{"formula": "cubic Y₂O₃", "case": "Ni substituting for Y (Ni_Y), charge 0, spin 1/2, on the Y site with 6 O at a mean 2.28 Å, about Ci symmetry, nucleus: Y with 6 O at 2.24 to 2.33 Å, 3.96 Å from the atom with the most spin, mean of 2 alike", "xc": "HSE06 hybrid DFT", "remark": "hardly checked against measurements for such a metal; the isotropic part lacks core polarization", "smallest-magnitude principal value of the ⁸⁹Y hyperfine tensor [MHz]": 0.31, "yttrium-89 principal hyperfine coupling of intermediate magnitude [MHz]": 0.42, "⁸⁹Y hyperfine A-tensor eigenvalue of largest magnitude [MHz]": 1.31}
{"formula": "alpha-Al₂O₃", "sg": "No. 167", "case": "Y–O complex (Y_Al–Oᵢ), charge +2, spin 1, about C1 symmetry, nucleus: Y with 8 O at 2.07 to 2.96 Å, part of the defect, 4.21 Å from the atom with the most spin", "xc": "HSE06 hybrid DFT", "remark": "the isotropic part lacks core polarization", "smallest-magnitude principal value of the ⁸⁹Y hyperfine tensor [MHz]": -1.53, "yttrium-89 principal hyperfine coupling of intermediate magnitude [MHz]": -2.10, "⁸⁹Y hyperfine A-tensor eigenvalue of largest magnitude [MHz]": -5.37}